Simulation summary

Calculations on C16H8Br6IS12 (P-1) with r2SCAN+rVV10 yield a Re(ε) at 633 nm of 5.1 and an Im(ε) at 633 nm of 0.18.
With r2SCAN+rVV10, we obtain for Tl6SeBr2Cl2 (C2/m) a zz component of the Cl electric-field-gradient tensor in its principal axis system of -2.37 ×10²¹ V/m², a η_Q(Cl) of 0.14, a Cl quadrupolar coupling constant C_Q (absolute value) of 4.69 MHz and a frequency of the uppermost Cl NQR line of 2.35 MHz.
Calculations on Sn6Ag6Y (Immm) with r²SCAN yield a density of states at the Fermi level with spin-orbit coupling of 0.30 per eV per atom.
Calculations on ZnAu4Mg2 (C2/m) with r²SCAN yield a plasma frequency ω_p of 6.89 eV, a root-mean-square Fermi velocity of 10.1 ×10⁵ m/s, a ρ·λ of 11.4 ×10⁻¹⁶ Ω m², a ħω_p,min of 6.03 eV, a max. plasma freq. of 7.56 eV and a ρ_0λ along the best axis of 9.50 ×10⁻¹⁶ Ω m².
Calculations on YZr4Co5 (P4/mmm) with r²SCAN yield a ħω_p (intraband, unscreened) of 3.93 eV, a smallest principal Drude plasma energy ħω_p of 3.38 eV, a lowest plasmon energy of 13.95 eV, a solar energy absorption of an opaque layer of 49 %, a luminous transmittance of a 10 nm thick film of 24 % and an energy width ΔE of the hyperbolic window of 0.00 eV.
With r²SCAN, we obtain for Ga2RuNiY (I-4m2) an average volume of yttrium atoms by Bader partitioning of 15.7 Å^3, an average volume of nickel atoms by Bader partitioning of 15.3 Å^3, an average volume of ruthenium atoms by Bader partitioning of 20.5 Å^3 and an average volume of gallium atoms by Bader partitioning of 16.7 Å^3.
With r2SCAN+U, we obtain for VScMgO4 (C2/m) an effective mass of electrons of 22.00 m₀.
Calculations on RuCo2Y2 (C2/c) with r²SCAN yield a zz component of the Y electric-field-gradient tensor in its principal axis system of 6.46 ×10²¹ V/m², a η_Q(Y) of 0.69, a zz component of the Co electric-field-gradient tensor in its principal axis system of 2.42 ×10²¹ V/m², a η_Q(Co) of 0.83, a Co quadrupolar coupling constant C_Q (absolute value) of 24.5 MHz and a frequency of the uppermost Co NQR line of 4.87 MHz.